r2SCAN+rVV10 gives SrAg2SiS4 (space group I-42m) a total magnetic moment per atom of 0.00 μB per atom.